| Formula | Case | Functional | Result |
|---|---|---|---|
| gaseous YH(NMe2)2 | name: bis(dimethylamido)hydridoyttrium | ωB97X-D3(BJ) | Y–H distance (center to ligand) 2.038 Å; Y–N distance (center to ligand) 2.129 Å; θ(H–Y–N) 120 °; angle subtended at Y by two N atoms 120 ° |
| gaseous YH(OiPr)2 | name: hydridodiisopropoxoyttrium | ωB97X-D3(BJ) | Y–H distance (center to ligand) 2.042 Å; Y–O distance (center to ligand) 2.018 Å; θ(H–Y–O) 120 °; angle subtended at Y by two O atoms 121 ° |